r²SCAN+rVV10 run on Ba2GeAsP (space group P2_1/m) finished: volume = 30.6 Å³/atom
r²SCAN+rVV10 run on K2CaHgCl6 (space group R3) finished: volume = 28.2 Å³/atom
r²SCAN+rVV10 run on Cs2Rh2NpS6 (space group C2/m) finished: volume = 25.1 Å³/atom
r²SCAN run on Ba2YPt4Sn3 (space group P-4m2) finished: volume = 25.0 Å³/atom
r²SCAN+U+rVV10 run on Li2MnSnBr6 (space group R3) finished: volume = 26.3 Å³/atom
r²SCAN+rVV10 run on C15H17N5O2 (space group P-1) finished: volume = 9.1 Å³/atom
r²SCAN run on RbBa2Mg2F9 (space group R3m) finished: volume = 14.4 Å³/atom
r²SCAN run on CsPuTeO6 (space group Imma) finished: volume = 17.1 Å³/atom
r²SCAN run on RbBa(NH2)3 (space group C2/c) finished: volume = 13.7 Å³/atom
r²SCAN+U run on TlMnNpCl6 (space group P-31c) finished: volume = 31.8 Å³/atom
r²SCAN+rVV10 run on Sr2Sb2Te (space group I4/mmm) finished: volume = 33.1 Å³/atom
r²SCAN+rVV10 run on AgSn5Te6 (space group C2/m) finished: volume = 30.1 Å³/atom
r²SCAN+U run on Ba4CaCu2O6(CO3) (space group Amm2) (remark: Its Cu is formally divalent, but has no moment here. Opposed spins weren't tried, and may lie lower and have a far wider gap, so this state and its values may be false) finished: volume = 16.0 Å³/atom
r²SCAN run on Pu2H3Cl (space group P-3m1) finished: volume = 14.8 Å³/atom
r²SCAN run on BaSr2Zn4 (space group Immm) finished: volume = 30.1 Å³/atom
r²SCAN run on PdInSn2 (space group P2_1/m) finished: volume = 22.9 Å³/atom
r²SCAN run on CaMgAu (space group I4/mmm) finished: volume = 23.9 Å³/atom
r²SCAN+rVV10 run on LiCuHg2Br6 (space group P1) finished: volume = 26.3 Å³/atom
r²SCAN run on FeRh5Cu2 (space group I4/mmm) finished: volume = 13.1 Å³/atom
r²SCAN+rVV10 run on LiCr5Te8 (space group F-43m) finished: volume = 26.3 Å³/atom
r²SCAN run on Ba2PdInO6 (space group Fm-3m) finished: volume = 13.9 Å³/atom
r²SCAN run on NbPd15Sn4 (space group P4/mmm) finished: volume = 15.9 Å³/atom
r²SCAN run on TaV2Fe3 (space group P4/mmm) finished: volume = 13.2 Å³/atom
r²SCAN+rVV10 run on SrPb5Se6 (space group C2/m) finished: volume = 29.2 Å³/atom